Computed values

r2SCAN+rVV10 predicts that triclinic PtSCl$_2$ (P-1) (biaxial ε$_∥$ = +2.4%, (100) plane) has a strain energy per atom of 1.717 meV atom⁻¹ and an avg. in-plane stress (+ = tension) of 0.596 GPa.

rev-vdW-DF2 predicts that monoclinic hafnium trisulphide (P2$_1$/m) (under uniaxial strain of +1% in the [010] direction) has a strain energy per atom of 0.858 meV atom⁻¹ and a uniaxial normal stress (compression negative) of 1.439 GPa.

DFT (PBEsol) predicts that tetragonal Ni$_6$SiGe (P4/mmm) (under uniaxial strain of -1% in the [100] direction) has a strain energy per atom of 0.855 meV atom⁻¹ and a uniaxial normal stress (compression negative) of -2.322 GPa.

EAM (force field) gives Co2Pt2PdNi (P4mm) (+1.5% biaxial strain in the (001) plane) a strain energy per atom of 2.517 meV atom⁻¹ and an avg. in-plane stress (+ = tension) of 2.013 GPa.